Computed values

formula	case	functional	remark	result
α-cristobalite SiO2(101) at a hydroxyl coverage of 4.9 nm⁻² (one OH per silanol Si)	reaction O-SiH3* + H → O-SiH2* + H2 (hydrogen abstraction by a radical; following O-H* + SiH3(NiPr2) → O-SiH3* + HNiPr2; the grafted Si is bonded to one O of the surface), 1.63 nm² cell	HSE06-D3(BJ)//r2SCAN+rVV10 with a ωB97M-V cluster correction	not checked against measurements; no other adsorption site was searched	E_ads before reaction (negative = bound) -0.01 eV
α-AlF3(01-12) with one added AlF3 unit	ligand transfer F* + BCl3 → Cl* + BFCl2, which hands Cl to the added Al atom (originally bonded to 5 F; already with 2 Cl in place of as many F), 1.92 nm² cell	r2SCAN+rVV10	not checked against measurements	reactant adsorption energy before reaction (negative means binding) -1.12 eV
Cl-terminated Si(001)-2×1 (except at the reaction site)	reaction NH3(g) → NH2* + H* (dissociative adsorption) at the two atoms of one dimer (bare Si and bare Si), 2.36 nm² cell	HSE06-D3(BJ)//r2SCAN+rVV10 with a CCSD(T) cluster correction	not checked against measurements	E_ads before reaction (negative = bound) -1.94 eV; reaction energy relative to the separated reactants -2.60 eV
Si0.5Ge0.5(100), with OH on each dimer's Si and H on its Ge, on alternate sides of the row	etch step (*Ge)(*GeH)(*Si)Si(OH) + HCl(g) → (*Ge)(*GeH)(*Si)SiCl + H2O(g) (HCl replacing OH), at the Si that starts bonded to O at 1.66, Si at 2.36, Ge at 2.40 and Ge at 2.47 Å, whose 1.66 Å bond breaks, 1.22 nm² cell	HSE06-D3(BJ)//r2SCAN+rVV10 with a ωB97M-V cluster correction	not checked against measurements; one random arrangement of the alloy	E_ads of the reactant (negative if bound) -0.42 eV; net energy change from isolated reactants to isolated products -0.25 eV; adsorbed product complex energy with respect to the isolated reactants -0.64 eV; desorption energy of the gas-phase product 0.39 eV
NH2/NH-terminated β-Si3N4(0001) (6.0 and 6.0 nm⁻², respectively)	etch step (*N)2(*NH)Si(NH2) + H2O(g) → (*N)2Si(NH2)(OH)···*NH2 (H2O adding across the Si-N back bond (to *NH)), 1.50 nm² cell	ωB97M-V//r2SCAN+rVV10 with a CCSD(T) cluster correction	not checked against measurements	reactant adsorption energy before reaction (negative means binding) -0.39 eV; reaction energy from the separated reactants to the product 1.07 eV
hydrogen-passivated germanium (110) surface	reaction SnCl2(g) + H* → SnHCl2* (insertion in a surface bond) at a surface Ge atom, 1.36 nm² cell	HSE06-D3(BJ)//r2SCAN+rVV10 with a CCSD(T) cluster correction	not checked against measurements	reactant adsorption energy (negative if bound) -0.68 eV; reaction energy relative to the separated reactants -0.71 eV
amorphous HfO2 with 6.7 OH per nm²	reaction O-H* + Ta(NMe2)5 → O-Ta(NMe2)4* + HNMe2 (first ligand exchange), 1.19 nm² cell	ωB97M-V//r2SCAN+rVV10	not checked against measurements; a more strongly bound state lies off this path; one patch of a glass that a learned potential made	reactant adsorption energy (negative if bound) -1.35 eV
β-Ga2O3(010), hydroxylated, terminal OH 5.8 nm⁻², bridging OH 5.8 nm⁻²	reaction OH* + MeSO3H → O3SMe* + H2O (surface group's replacement), 1.37 nm² cell	rev-vdW-DF2//r2SCAN+rVV10	not checked against measurements	reactant adsorption energy (negative if bound) -0.93 eV; E(separated products) − E(separated reactants) -0.77 eV; product-complex energy relative to the separated reactants (products adsorbed, not yet desorbed) -1.46 eV; desorption energy of the gaseous product 0.69 eV
fluorinated α-Al2O3(0001), with 15.3 bridging F per nm²	etch step *AlF3 + HCl(g) → *AlF3-Cl + H (on 1 O) (HCl splitting its H-Cl bond), 1.37 nm² cell	RPBE//r2SCAN+rVV10	not checked against measurements	reactant adsorption energy before reaction (negative means binding) 0.06 eV
otherwise H-terminated 4H-SiC(0001) with bilayer steps	reaction BH3(g) → BH2* + H* (dissociative adsorption; BH2 goes to the C atom and H to the Si atom) at an atom of a step's edge and a top atom bonded to it (bare C and bare Si), 2.62 nm² cell	RPBE//r2SCAN+rVV10	not checked against measurements; the adsorbed state is at another site	reactant adsorption energy (negative if bound) -0.77 eV
clean GaN(10-10) surface under +3.0% in-plane strain	reaction NH3(g) → NH2* + H* (dissociative adsorption; NH2 goes to the Ga atom and H to the N atom) at two bonded surface atoms (bare Ga and bare N), 1.40 nm² cell	ωB97M-V//r2SCAN+rVV10	not checked against measurements	reactant adsorption energy (negative if bound) -1.52 eV; reaction energy relative to the separated reactants -1.98 eV